First-principles data

According to vdW-DF-cx, V2Fe3Ni4 (C2/m, No. 12) (remark: doubtful) has a magnetic moment of 0.63 μB per atom.
At the r2SCAN level, Mg4Zn3O7 (R3m, No. 160) (-1.5% biaxial strain in the (11-20) plane) shows a lattice constant c of 50.49 Å, a density of 5.183 g/cm³, a mean distance to the nearest neighbour of 2.077 Å, a shortest distance from O to its first shell of neighbours of 2.064 Å, a longest distance from O to its first shell of neighbours of 2.136 Å and a strain normal to the (11-20) plane of 0.960 %.
According to mTASK, ordered Sb2S0.5Se2.5 (C2/m, No. 12) has a calculated smallest direct gap of 0.286 eV.
According to r2SCAN, In2Ga2SnO8 (C2/m, No. 12) has a calculated band gap of 2.19 eV.
According to r2SCAN, HfO (P-62m) (-2% uniaxial strain along [11-20]) has a volume of 12.3 Å³ per atom.
At the r2SCAN level, InSe (I4/mmm) shows a lattice constant a of 4.174 Å, a lattice constant c of 11.51 Å, a density of 6.419 g/cm³, a mean distance to the nearest neighbour of 2.648 Å, a shortest distance from Se to its first shell of neighbours of 2.648 Å and a longest distance from Se to its first shell of neighbours of 3.386 Å. As measured, InSe (rhombohedral, R3m) has a density of 5.59 g/cm³.
At the HSE06 level, Zr6AuSn (Pm-3) shows a calculated band gap of 0.00 eV.
According to vdW-DF-C09, MgAg2SiTeSe3 (Cm, No. 8) (Cm order with 50% unlike pairs) (remark: doubtful: it includes the strain energy of another functional's geometry) has an energy relative to the Cm order with 67% unlike pairs of 79.11 meV/atom.
At the r2SCAN level, CdAg3 (P63/mmc, No. 194) (-0.75% biaxial strain in the (0001) plane) shows a strain normal to the (0001) plane of 1.027 %.
At the PBEsol level, CsIrF6 (R-3m, No. 166) shows a magnetic moment of 0.25 μB per atom.
At the MACE-MPA-0 (machine-learned potential) level, Sc2SbSe (R-3m) shows a shear modulus (Hill average) of 41.48 GPa, a Young's modulus (Hill average) of 102.5 GPa, an elastic constant C11 of 111.1 GPa, an elastic constant C12 of 32.57 GPa, an elastic constant C13 of 47.27 GPa and an elastic constant C33 of 104.8 GPa.
At the MACE-MPA-0 (machine-learned potential) level, Ti3S5 (C2/c) shows a bulk modulus of 74 GPa.
According to PBEsol, In6P4AsSb (P3m1) has a volume of 27.1 Å³ per atom.
According to HSE06+D3(BJ), VMo3S7Se (P3m1, No. 156) has a formation energy of -1.05 eV per atom.
According to PBEsol, ZrCrAs (Pnma) (on the lattice of ZrCrP) has a transverse speed of sound in a polycrystal of 3.450 km/s and an elastic Debye temperature of 472.0 K.
According to PET-MAD-S 1.6 (machine-learned potential), Cu2Au3Sn (Cmmm, No. 65) has a formation energy of 0.03 eV per atom.
At the HSE06+D3(BJ) level, C10Br22 (P-1, No. 2) (-1.6% biaxial strain in the (100) plane) shows a volume of 24.0 Å³ per atom.
At the WC level, AgHgSbSe2 (P21/m, No. 11) (remark: doubtful: it includes the strain energy of another functional's geometry) shows a formation energy of -0.02 eV per atom.
At the rSCAN level, ordered Sn0.5Si0.5O2 (P321, No. 150) (remark: doubtful: it includes the strain energy of another functional's geometry) shows a formation energy of -2.23 eV per atom.
According to PBEsol, TaW3Cu2 (Cmmm) (+3% uniaxial strain along [010]) has a volume of 14.9 Å³ per atom.
According to PBEsol0, SnHgSe2 (P3m1) has a calculated band gap of 0.96 eV.
At the PET-OMAD-S+D3(BJ) (machine-learned potential) level, Mg3S2Se (Cm, No. 8) shows a volume of 23.0 Å³ per atom.
According to PBEsol, HgSnN2 (I-42d, No. 122) has a volume of 15.9 Å³ per atom.
At the PBEsol level, YB6 (Pm-3m) (-2% biaxial strain in the (110) plane) shows a density of states within about 0.2 eV of the Fermi level of 0.117 states/eV per atom, an energy relative to the unstrained cell of 7.640 meV/atom and a mean in-plane stress, positive in tension of -6.492 GPa.
At the WC level, InAlS3 (R3c) (+2% biaxial strain in the (0001) plane, other dimensions held) shows an energy relative to the unstrained cell of 10.17 meV/atom and a mean in-plane stress, positive in tension of 4.140 GPa.
At the HSE06 level, Ta2Mo3 (I4/mmm, No. 139) shows a bulk modulus of 254 GPa.
At the MACE-MPA-0 (machine-learned potential) level, TiAgZn2 (Fm-3m, No. 225) shows a volume of 15.6 Å³ per atom.
At the PBEsol level, Co3Cu2 (R-3m, No. 166) shows a volume of 10.8 Å³ per atom.
According to r2SCAN, Sr2IrPtGa4 (Amm2) (-1.5% biaxial strain in the (001) plane) has a volume of 21.2 Å³ per atom.
At the PBEsol level, FeSi5 (I4/mcm, No. 140) (-3% biaxial strain in the (001) plane) shows a density of states within about 0.4 eV of the Fermi level of 0.505 states/eV per atom, an energy relative to the unstrained cell of 25.28 meV/atom and a mean in-plane stress, positive in tension of -10.74 GPa.
At the AM05 level, K3TaSeTe3 (Cmc21, No. 36) (Cm order with 39% unlike pairs) (remark: doubtful: it includes the strain energy of another functional's geometry) shows an energy relative to the R3m order of 1.524 meV/atom.
According to PET-MAD-S 1.6 (machine-learned potential), Sr4In2Cu6Sn3Ge5 (Fmm2) has a lowest optical phonon at the zone centre (negative if imaginary) of 55.57 cm⁻¹.